First-principles data

Q: What does r2SCAN meta-GGA give for Ga1 O4 Sc1 Zn1 (space group R3m) (temperature: 300 K)?
A: The κ<sub>L</sub> along a in a single 100 nm grain is 10 W m-1 K-1, the b-axis κ<sub>ph</sub> within one 100 nm crystallite is 10 W m-1 K-1 and the c-axis lattice thermal conductivity of a single 100 nm grain is 4.0 W m-1 K-1.